Formula & Symmetry & Case & Theory & Remark & Result \\
\hline
amorphous In-Ga-Zn-O (In:Ga:Zn = 5:1:6) & - & O atom (neighbours In at 2.08 Å (which has 5 O), In at 2.17 Å (5 O), In at 2.18 Å (5 O), In at 2.32 Å (6 O)), quenched sample no. 6, free of defects & r2SCAN & not checked against measurements; a learned potential made the glass & O 1s XPS binding energy shift (initial-state approximation) referenced to the mean of all O sites in the defect-free film 0.42 eV \\
Al dangling bond (backed by three N) with added OH near the interface of Si3N4 on the polar faces of Al0.25Ga0.75N & - & cation-polar (0001) Al0.25Ga0.75N/Si3N4 interface #1, site 0.7 Å into Al0.25Ga0.75N & r2SCAN & one site in one model; shallow levels aren't counted; a lower structure may be missing; its depth differs with its charge & defect charge q stable over the whole Al0.25Ga0.75N bandgap 0.00 e \\
clean Cu(100) & - & surface Cu atom (bonded to 8 Cu, and to F of the adsorbate; 0.1 Å above the adsorbate-free surface's top heavy atom; one of 4 alike) beside reacted XeF2 (split into Xe (on Cu) and 2 × F (on Cu)), adsorbate coverage of 0.99 per nm² & r²SCAN+rVV10 & other products may be lower & shortest Cu–Cu bond length 2.47 Å; maximum Cu–Cu bond length 2.67 Å; d(Cu–F_ads) 1.95 Å \\
a-GaZnO (Ga:Zn = 1:2) & - & O atom (bonded to 1 Ga and 2 Zn at 1.82 to 1.93 Å), quenched sample no. 6, free of defects & r2SCAN & such values missed their lab check; a learned potential made the glass; the sign means little, as η is near 1 & C_Q(¹⁷O) 4.71 MHz; quadrupolar asymmetry 0.93 \\
the reaction Ir(C2H4)2(acac)* → Ir(CH3C(O)CC(CH3)O)(C2H4)2* + H* on Ir(111) precovered with 11.2 Al per nm² & - & 1.61 nm² cell, acac: acetylacetonate & r²SCAN+rVV10//rev-vdW-DF2 & the same calculation in rev-vdW-DF2 missed its lab check on clean surfaces' barriers; the barrier may be too high, as the path starts above the reactants' lowest state; the surface itself rearranges; the search may have missed a lower arrangement of the layer & transition-state energy referenced to the vapor-phase reactant -2.25 eV \\
amorphous In-Ga-Zn-O (In:Ga:Zn = 2:3:1) & - & O atom (bonded to 1 In, 2 Ga and 1 Zn; 3.43 Å from the defect) at an O vacancy (charge 0; the missing O was bonded to 2 In and 2 Ga; nearest metals Ga at 1.6 Å, In at 2.0 Å, In at 2.2 Å, Ga at 2.2 Å and Zn at 3.5 Å) & HSE06 on r²SCAN geometries & such values missed their lab check; a learned potential made the glass & C_Q(¹⁷O) -2.95 MHz \\
alpha-GaN & - & Be–Mg defect pair (Be_i–Mg_Ga), charge +1, Cs symmetry, local vibrational mode: the 3rd highest of 8, mostly of atoms other than the defect's Be, in a phonon gap & r2SCAN & - & fraction of the mode's kinetic energy on one N atom 1.66 Å from the defect Be atom 0.32; fraction of the mode's kinetic energy on one N atom 1.67 Å from the defect Be atom 0.29; fraction of the mode's kinetic energy on one N atom 1.71 Å from the defect Be atom 0.26; squared amplitude of the normalized mass-weighted eigenvector on a Mg atom 2.26 Å from the defect Be 0.03 \\
(V_N + 2H) defect near the interface of Si3N4 on the polar surfaces of GaN & - & 1.4 Å inside GaN from interface 1, Si3N4/GaN on the (0001) Ga face & HISS & one site in one model; one charge is only metastable; its depth differs with its charge; the same calculation in HSE06 missed its lab check & Et − Ev (+1/0), GaN 4.09 eV \\
SiH3 adsorbed on Ni/Si-terminated NiSi(111) precovered with 1.9 (EtCp) per nm² & - & periodic surface cell of 1.54 square nanometres & rev-vdW-DF2 & - & q_ads (Bader) -0.06 e; work function shift upon adsorption 0.15 eV; highest harmonic wavenumber of the adsorbate 2121 cm-1 \\
gas-phase adduct of Al(OH)2Cl with H2O preceding protonolysis to Al(OH)3 and HCl & - & multiplicity = 1 & r²SCAN-D4//ωB97X-D3(BJ) & not checked against measurements & H_rel (298 K, separated reactants as zero) -100.1 kJ/mol \\
HfZrO4 & No. 7 & Ta–Mg defect pair (Ta_Hf–Mg_Hf), atomically ordered alloy, global-minimum geometry for each charge state q & HSE06 & not checked against measurements & minimum eigenvalue of the elastic dipole tensor P(q = -1), electron chemical potential at the VBM (positive for a defect that expands the host) -5.6 eV; P2 (principal elastic dipole components ordered P1 ≤ P2 ≤ P3, positive = expansive), q = -1, EF = E_VBM -1.3 eV; maximum principal elastic dipole, charge -1, EF − E_VBM = 0 (positive for expansion) -0.1 eV \\
monoclinic HfO2 & - & Sr–C defect pair (Sr_Hf–C_O), global-minimum configuration found for each charge state & r2SCAN & its two charges lie on unlike sites or axes; not checked against measurements & (-/2-) thermodynamic transition level above the valence band edge 2.88 eV; pressure coefficient of ε(-1/-2) − EV 2 meV/GPa; d(EC − ET)/dp, -1/-2 level 4 meV/GPa \\
surface-hydroxylated m-ZrO2(-111) (4.5 OH_br/nm²) & - & surface Zr atom (bonded to 6 O and H; 1.3 Å below the adsorbate-free surface's top heavy atom) beside intact adsorbed SiH2Cl2, adsorbate coverage of 0.75 per nm² & r²SCAN ΔSCF on r²SCAN+rVV10 geometries & its lab check passed, but had no case like this; at best metastable, as a reacted form is lower; a bond of the surface opens; less sure for a transition metal in a compound & Zr 3d5/2 binding energy shift relative to the substrate peak 0.25 eV; Zr 3d5/2 core-level shift excluding final-state screening, relative to the same line of the substrate 0.26 eV; final-state contribution to the Zr 3d5/2 core-level shift relative to the substrate peak -0.01 eV \\
the aqueous cleavage of the Si-O bond of Si(OH)2-O in the ring Si(OH)2O(SiH2O)2 (a cluster model of strained SiO2) by water (helped by NH3) & - & 3 further explicit waters, etchant at 1 mol/L, associative path & ωB97M-V/C-PCM//B3LYP-D4 & this method missed its lab check & maximum Gibbs energy rise from the reactants or any minimum to a later transition state at 25 °C 56.4 kJ/mol; log10 k (Eyring, per bond, k in s⁻¹, 25 °C, 1 M etchant) 2.9 \\
InGaZnO4 in the amorphous state & - & reaction Zn-O + CH3OH → Zn-OCH3 + H-O of one molecule with one Zn-O bond, at one 1.99 Å bond picked for a low product, with the attacked Zn bonded to 5 O, and the leaving O to 1 Ga, 2 Zn and 1 In at angles of 88°, 104° and 137° to the bond, in the product & r²SCAN+rVV10 & a learned potential made the glass; other bonds change too; the molecule splits at another bond first; the attacked bond doesn't fully break & attacked-Zn Bader charge 1.32 e; net Bader charge on the departing O -1.32 e; net atomic charge of the molecule's O from Bader analysis -1.23 e; QTAIM charge of the transferred H atom 0.65 e \\
interstitially incorporated Ge close to where the HfO2/SiO2 stack meets a strained Si0.75Ge0.25(001) layer pseudomorphic to Si & - & 0.9 Å into the Si0.75Ge0.25 from interface 4, the lower (001) face of Si0.75Ge0.25 against SiO2, bonded to 3 O at charge +2, bonded to 2 Si at charge -1 & HSE06 & one site in one model; one charge is only metastable; its depth differs with its charge; this method missed its lab check & Et − Ev (+2/0), Si0.75Ge0.25 -0.17 eV; Ec − E(+2/0), Si0.75Ge0.25 1.09 eV; thermodynamic transition level ε(+2/0) relative to the valence band maximum of amorphous HfO2 3.33 eV; EC − Et (+2/0, a-HfO2) 2.23 eV; thermodynamic transition level ε(+2/0) relative to the valence band maximum of amorphous SiO2 3.90 eV; EC − Et (+2/0, a-SiO2) 3.58 eV \\
reaction Ti(CH3)2Cp2* + H* → Ti(CH3)Cp2* + CH4* on Si-terminated TiSi(210) (axes b < c < a) & - & - & r²SCAN+rVV10//rev-vdW-DF2 & the same calculation in rev-vdW-DF2 missed its lab check & activation energy Ea (reference: reactants adsorbed separately) 1.03 eV \\
OSG (SiCOH) with one methyl group per Si atom (modeled as Si22C22O33H66) & - & reaction Si-O + CH3OH → Si-OCH3 + H-O of one molecule with one Si-O bond, one bond chosen for a low TS, 1.63 Å long, coordination 3 O + 1 C at the attacked Si and 2 Si at the leaving O, angle at that O 132° & r²SCAN on r²SCAN+rVV10 geometries & the same calculation in r2SCAN+rVV10 missed its lab check on reaction energies; the glass is a bond-switching model & net reaction energy E_rxn (reference: molecule in vacuum and empty glass matrix, negative values favorable) 0.36 eV \\
Ge(111):H (1 H per top Ge) & - & etch step (*Ge)SiI3 + H2O(g) → *GeH + SiI3(OH)(g) (H2O breaking the last Si-Ge back bond), lateral cell size: 1.25 nm² & HSE06-D3(BJ)//r²SCAN+rVV10 & not checked against measurements & binding energy of the reactant to the surface (negative if bound) -0.22 eV; E(separated products) − E(separated reactants) 0.27 eV; reaction energy before product desorption (relative to isolated reactants) -0.35 eV; desorption energy E_des of the volatile product 0.62 eV \\
gas-phase ion-pair formation e⁻ + GaH2(hmds) → GaH2⁺ + hmds⁻ + e⁻ & - & hmds: bis(trimethylsilyl)amido & r²SCAN-D4//ωB97X-D3(BJ) & not checked against measurements & thermochemical threshold at 0 K 8.58 eV \\
O-site Cl in amorphous Ga-Zn mixed oxide ([Ga]:[Zn] = 2:1) & - & on a threefold-coordinated O site with Ga (1.83, 1.84 Å) and Zn (2.02 Å) neighbors in the pristine host & HSE06 & a learned potential made the glass; not checked against measurements; one site in one model; includes a lasting rearrangement of the glass & Fermi level, counted upwards from the conduction band minimum, at which the ion takes two electrons and parts into a neutral O vacancy and a distant ion (charge +1) 0.12 eV \\
hydroxylated α-Al2O3(0001), with 5.1 terminal OH and 5.1 bridging OH per nm² & - & recoil ejection of Al(OH) from the surface, single trajectory, recoil energy 14.98 eV, whole Al(OH) group kicked along the outward surface normal, 3 Al–O bonds to the surface, group's Al atom 2.31 Å below the topmost atom, 1.37 nm² cell, 0 K & r²SCAN molecular dynamics & - & surface-normal KE of Al(OH) at 108.79 fs 0.63 eV \\
diamond cubic Si & Fd-3m & S on Si's site next to Sb on Si's site, charge 0, spin 1/2, about C3v symmetry, nucleus: Si with 4 Si at 2.34 to 2.36 Å, 5.83 Å from the atom with the most spin, mean of 3 alike & r²SCAN on HSE06 geometries & the cell is far too small for this state; the isotropic part lacks core polarization & A_iso(²⁹Si) -19.3 MHz; A_dip(²⁹Si) (A∥ = A_iso + 2A_dip) -0.42 MHz \\
alpha-Ga2O3 & - & substitutional P impurity at the O site (P_O), q = +5, P relaxed off-site to a vacancy–interstitial-like geometry, no electron–phonon scattering, defect density 1e20 cm⁻³, isotropic average & HSE06 (partly with r²SCAN force constants) + T-matrix and Boltzmann transport & the same calculation in r2SCAN missed its lab check on dopants that give free carriers; the defect's scattering is probably a little low & kL (T = 300 K, boundary scattering length 20 nm) 4.19 W/m·K; kL (T = 300 K, boundary scattering length 100 nm) 5.53 W/m·K; kL (T = 300 K, boundary scattering length 1000 nm) 7.54 W/m·K \\
a-InGaO (In:Ga = 2:1) & - & O atom (bonded to 2 In and 1 Ga; 3.42 Å from the defect) at an O vacancy (charge 0; the missing O was bonded to 2 In and 2 Ga; nearest metals In at 1.8 Å, Ga at 1.8 Å, In at 2.1 Å, Ga at 2.3 Å and Ga at 3.7 Å) & HSE06 on r²SCAN geometries & such values missed their lab check; a learned potential made the glass & C_Q(¹⁷O) 5.86 MHz \\
inward diffusion of C at the Al-terminated Al3Ti(110) surface & - & 1.4 C atoms/nm², from its most stable site up to 2.15 Å deep to that 2.15 to 5 Å deep & RPBE + harmonic transition-state theory on rescaled rev-vdW-DF2 geometries and vibrations & not checked against measurements; a whole plane shifted sideways, so it may depend on the slab's size & base-10 logarithm of the rate constant in s⁻¹ at 200 °C -8.8; base-10 logarithm of the rate constant in s⁻¹ at 300 °C -4.9; base-10 logarithm of the rate constant in s⁻¹ at 400 °C -2.2 \\
the gas-phase protolysis In(CH3)(NH2)2 + NH3 → In(NH2)3 + CH4 & - & - & PBE0-D3(BJ)//ωB97X-D3(BJ) & - & ΔH of reaction at 298 K -19.3 kJ/mol \\
water-solvated [HfF4(H2O)4] complex & - & dodecahedral ligand environment, total spin 0 & B3LYP-D4/C-PCM with no outer waters & - & interatomic distance between bonded hafnium and fluorine atoms 2.017 Å; minimum Hf–O(H2O) bond distance 2.382 Å; length of the longest hafnium–water bond 2.407 Å \\
a shorted capacitor of polar (Pca21) HfO2 (001) between Ti-ended TiN(111) electrodes & - & 8 cation planes thick, rock-salt TiN strained to fit the film, abrupt single-domain model, polarization counted from cubic fluorite, with 1/2 O removed and 1/2 N added for each outermost cation at its top interface, at the bottom electrode & r²SCAN+rVV10 & this method missed its lab check; a band edge is near the Fermi level in r2SCAN+rVV10, so carriers may spill into the film; electrons in the film probably pin an interface's barrier; includes any change in the interface's bonding & ΔφBn on switching P from pointing toward the electrode to pointing away from it -0.24 eV \\
alpha-cristobalite SiO2 (101) surface carrying 4.9 × 10¹⁴ single silanols/cm² & - & band of the O-H stretch of OH bonded to Zr (the highest in wavenumber of 3 such; one mode per cell) at the reacting site before the step Zr-O-H* + Hf(NMe2)4 → Zr-O-Hf(NMe2)3* + HNMe2 (earlier: ZrCl4 binds at O-H and loses Cl as HCl, then H2O replaces the grafted group's Cl with OH, releasing HCl (three times)), slab model with a cell area of 1.6 nm² & r²SCAN+rVV10 & - & mean bond distance of the stretching bonds 0.955 Å; Cartesian IFC between the bonded atoms in the bond direction 52.9 eV/Å² \\
amorphous In-Ga-Zn-O (In:Ga:Zn = 3:1:1) & - & O atom (bonded to 2 In and 2 Zn; 2.22 Å from the defect) at interstitial H (charge -1; as H on metal; nearest metals Zn at 1.7 Å, In at 1.8 Å, Zn at 2.8 Å, Ga at 3.1 Å and In at 3.2 Å) & r2SCAN & such values missed their lab check; a learned potential made the glass; usually not the lowest form at this charge & C_Q(¹⁷O) 2.90 MHz; quadrupolar asymmetry 0.62 \\
Pt2Al3 & No. 164 & free-standing (01-12) slab, 0.63 nm thick,, number of atomic layers: 9, T: 300 K, transport axis: [01-1-1] & r2SCAN & not checked against measurements & ballistic conductance per width G/W at -0.2 eV relative to the Fermi level 3.91 G₀/nm; ballistic conductance per width G/W at -0.1 eV relative to the Fermi level 3.71 G₀/nm; ballistic conductance per width G/W at +0.1 eV relative to the Fermi level 2.75 G₀/nm; ballistic conductance per width G/W at +0.2 eV relative to the Fermi level 2.20 G₀/nm \\